First-principles data

optB88-vdW predicts that Rb2Hf2O5 in P4/mmm has a V/N of 17 Å³ per atom.
DFT (PBE) gives cubic Cu3GaN in Pm-3m (at 2.5 GPa) a V/N of 12 Å³ per atom.
HSE06@PBE gives cubic GeHfO6Sr2 in Fm-3m a calculated energy gap of 6.4 eV.
optB88-vdW predicts that SnSi7 in P-43m (+0.5% biaxial strain in the (001) plane) has a ΔE vs. the undeformed cell of 0.511 meV per atom and a ⟨σ∥⟩ (tension positive) of 0.731 GPa.
DFT (PBE) gives PdNi3Ge2Si2 in Pm (+1% biaxial strain in the (001) plane) an a-axis lattice constant of 5.625 Å, a unit-cell edge length b of 3.357 Å, a c lattice constant of 5.848 Å, a crystallographic density Dx of 7.277 g cm⁻³, an average nearest-neighbour interatomic distance of 2.371 Å and a shortest Si–neighbor distance in the first coordination shell of 2.322 Å.
DFT (PBE) gives HfZr in P-6m2 a K0 of 101 GPa.
PBE+D3(BJ) predicts that monoclinic SSeW in Cm (-1% (001) biaxial strain) has a ΔE vs. the undeformed cell of 3.229 meV per atom and a ⟨σ∥⟩ (tension positive) of -2.712 GPa.
rigid-ion Morse (force field) gives cubic O3SrTi in Pm-3m (-1% (111) biaxial strain) a ΔE vs. the undeformed cell of 2.928 meV per atom and a ⟨σ∥⟩ (tension positive) of -3.955 GPa.